Calculated properties

Calculations on the reaction N(CH3)2* → CH3NCH2* + H* on Pt(111) with harmonic transition-state theory on optB88-vdW//rev-vdW-DF2 (remark: the same calculation in rev-vdW-DF2 missed its lab check on barriers) yield a log10 of the forward rate constant in s⁻¹ (200 °C) of 10.2, a log10 of the forward rate constant in s⁻¹ (300 °C) of 10.8, a log10 of the forward rate constant in s⁻¹ (400 °C) of 11.2 and a log10 of the backward rate constant in s⁻¹ (300 °C, per site at unit coverages) of 6.9.
Calculations on the reaction MoH2Cp2* + H* → MoHCp2* + H2* on Mo/Si-terminated tetragonal MoSi2(110) with harmonic transition-state theory on rev-vdW-DF2 (remark: this method missed its lab check on barriers) yield a log10 of the forward rate constant in s⁻¹ (200 °C, per site at unit coverages) of 8.3, a log10 of the forward rate constant in s⁻¹ (300 °C, per site at unit coverages) of 9.0, a log10 of the forward rate constant in s⁻¹ (400 °C, per site at unit coverages) of 9.5 and a log10 of the backward rate constant in s⁻¹ (300 °C, per site at unit coverages) of 11.1.
Calculations on the reaction O2* → 2 O* on Ru(10-15) precovered with 1.2 dmpd per nm² (1.69 nm² cell, dmpd: 2,4-dimethylpentadienyl) with harmonic transition-state theory on RPBE//rev-vdW-DF2 (remark: an adsorbed state may be short-lived; it may split as it lands) yield a log10 of the forward rate constant in s⁻¹ (200 °C) of 12.9, a log10 of the forward rate constant in s⁻¹ (300 °C) of 12.9 and a log10 of the forward rate constant in s⁻¹ (400 °C) of 13.0.
Calculations on the reaction Ni(CH2CHCH2)2* → Ni(CH2CHCH2)(CH2CHCH)* + H* on Ni-terminated δ-Ni2Si(100) (axes b < a < c) precovered with 5.7 Cl per nm² (1.05 nm² cell) with harmonic transition-state theory on RPBE//rev-vdW-DF2 (remark: may be too fast, as any rise to the separated fragments isn't counted; the reactant is unbound in this method, so this means little) yield a log10 of the forward rate constant in s⁻¹ (200 °C) of 1.7, a log10 of the forward rate constant in s⁻¹ (300 °C) of 3.7 and a log10 of the forward rate constant in s⁻¹ (400 °C) of 5.1.
Calculations on the reaction SiH2I2* → SiH2I* + I* on Si-terminated tetragonal WSi2(112) precovered with 12.9 O per nm² (1.24 nm² cell) with harmonic transition-state theory on rev-vdW-DF2 (remark: this method missed its lab check on clean surfaces' barriers; the surface itself rearranges; it may split as it lands; may include a further rebuilding of the surface; only an estimate, as no saddle converged) yield a log10 of the forward rate constant in s⁻¹ (200 °C) of -3.9, a log10 of the forward rate constant in s⁻¹ (300 °C) of -0.9 and a log10 of the forward rate constant in s⁻¹ (400 °C) of 1.2.
With harmonic transition-state theory on RPBE//rev-vdW-DF2, we obtain for the reaction OH* → H* + O* on Al/Cu-terminated θ-CuAl2(101) a log10 of the forward rate constant in s⁻¹ (200 °C) of 1.8, a log10 of the forward rate constant in s⁻¹ (300 °C) of 3.7, a log10 of the forward rate constant in s⁻¹ (400 °C) of 5.0 and a log10 of the backward rate constant in s⁻¹ (300 °C, per site at unit coverages) of 0.4.
With harmonic transition-state theory on RPBE//rev-vdW-DF2, we obtain for Si2H6(ads) → SiH3SiH2(ads) + H(ads) on Ti5Si3(0001) with mixed Si/Ti termination (remark: the program warned about an electronic state; the barrier may be too low, as DFT didn't follow the whole path; it probably has a faster way to split) a log10 of the forward rate constant in s⁻¹ (200 °C) of 9.9, a log10 of the forward rate constant in s⁻¹ (300 °C) of 10.5, a log10 of the forward rate constant in s⁻¹ (400 °C) of 10.9, a log10 of the backward rate constant in s⁻¹ (300 °C, per site at unit coverages) of 1.7 and a log10 of the reaction probability per collision from the gas (300 °C) of 0.0.
Calculations on the reaction SiHCl3* → SiHCl2* + Cl* on Si-terminated IrSi(011) (axes b < a < c) precovered with 19.1 Ir per nm² (1.57 nm² cell) with harmonic transition-state theory on RPBE//rev-vdW-DF2 (remark: the surface itself rearranges; it may split as it lands; the saddle is mainly another motion than the bond's breaking; the reactant is unbound in this method, so this means little) yield a log10 of the forward rate constant in s⁻¹ (200 °C) of 6.4, a log10 of the forward rate constant in s⁻¹ (300 °C) of 7.4 and a log10 of the forward rate constant in s⁻¹ (400 °C) of 8.1.
With harmonic transition-state theory on r2SCAN+rVV10//rev-vdW-DF2, we obtain for the splitting of surface-bound AlH(CH3)2 into surface-bound Al(CH3)2 and H on the Al/Sc-terminated (111) face of Al3Sc already carrying 8.6 CH3 adsorbates per square nanometer (simulation cell of 1.16 nm² in the surface plane) (remark: the same calculation in rev-vdW-DF2 missed its lab check on clean surfaces' barriers) a log10 of the forward rate constant in s⁻¹ (200 °C) of 2.8, a log10 of the forward rate constant in s⁻¹ (300 °C) of 4.3, a log10 of the forward rate constant in s⁻¹ (400 °C) of 5.4, a log10 of the backward rate constant in s⁻¹ (300 °C, per site at unit coverages) of 5.0 and a log10 of the reaction probability per collision from the gas (300 °C, if the layer doesn't block it) of -7.7.
With harmonic transition-state theory on optB88-vdW//rev-vdW-DF2, we obtain for MoO2Br2* → MoOBr2* + O* on Mo(110) already carrying 10.7 × 10¹⁴ CO/cm² (simulation cell of 1.12 nm² in the surface plane) (remark: the same calculation in rev-vdW-DF2 missed its lab check on clean surfaces' barriers; it may split as it lands; the saddle has no imaginary mode on a rigid slab; may be too fast, as any rise to the separated fragments isn't counted; further bonds break past the saddle) a log10 of the forward rate constant in s⁻¹ (200 °C) of 5.9, a log10 of the forward rate constant in s⁻¹ (300 °C) of 7.0 and a log10 of the forward rate constant in s⁻¹ (400 °C) of 7.7.
Calculations on the surface reaction Al(CH3)3* → Al(CH3)2* + CH3* on NiAl(110) (Al/Ni termination) precovered with 1.2 iPr-dad/nm² (1.64 nm² cell, iPr-dad: 1,4-diisopropyl-1,4-diazabutadiene) with harmonic transition-state theory on rev-vdW-DF2 (remark: this method missed its lab check on clean surfaces' barriers) yield a log10 of the forward rate constant in s⁻¹ (200 °C) of 10.8, a log10 of the forward rate constant in s⁻¹ (300 °C) of 11.1, a log10 of the forward rate constant in s⁻¹ (400 °C) of 11.3, a log10 of the backward rate constant in s⁻¹ (300 °C, per site at unit coverages) of 10.1 and a log10 of the reaction probability per collision from the gas (300 °C, if the layer doesn't block it) of 0.0.
Calculations on SiH3N(CH3)2* → N(CH3)2* + SiH3* on Si-terminated CoSi2(111) with 6.3 CH2CHCH2 nm⁻² preadsorbed (simulation cell of 1.12 nm² in the surface plane) with harmonic transition-state theory on rev-vdW-DF2 (remark: this method missed its lab check on clean surfaces' barriers; the surface itself rearranges; the barrier may be too high, as the path starts above the reactants' lowest state; the layer rearranges into a higher form than its reference, and a lower one may exist; the search may have missed a lower arrangement of the layer; the barrier may be too low, as DFT didn't follow the whole path; a lower path may have been missed; may be too fast, as any rise to the separated fragments isn't counted) yield a log10 of the forward rate constant in s⁻¹ (200 °C) of -66.8, a log10 of the forward rate constant in s⁻¹ (300 °C) of -53.6 and a log10 of the forward rate constant in s⁻¹ (400 °C) of -44.4.